formula, case, method, remark, result
reaction Ru(C6H6)(chd)* → Ru(cyclo[CH2CHCHCHCHCH])(C6H6)* + H* on Ru(0001) precovered with 1.3 chd per nm², "1.59 nm² cell, chd: 1,3-cyclohexadiene", optB88-vdW//rev-vdW-DF2, the same calculation in rev-vdW-DF2 missed its lab check on clean surfaces' barriers; the search may have missed a lower arrangement of the layer; any barrier to entering the layer is left out, energy of the transition state relative to the gas-phase reactant -0.38 eV
MoOCl₄(ads) → MoCl₄(ads) + O(ads) on Mo(110) at a NH precoverage of 5.3 nm⁻², A = 1.12 nm², r2SCAN+rVV10//rev-vdW-DF2, "the same calculation in rev-vdW-DF2 missed its lab check on clean surfaces' barriers; the layer rearranges into a higher form than its reference, and a lower one may exist", "energy of the transition state relative to the gas-phase reactant -6.27 eV; energy of the transition state less that on the clean surface, both relative to the gas 0.34 eV"
the reaction N2H4* → 2 NH2* on Rh(111) precovered with 7.9 NH per nm², 1.01 nm² cell, RPBE//rev-vdW-DF2, "the barrier may be too high, as the path starts above the reactants' lowest state; the layer rearranges into a higher form than its reference, and a lower one may exist; any barrier to entering the layer is left out", energy of the transition state relative to the gas-phase reactant 1.58 eV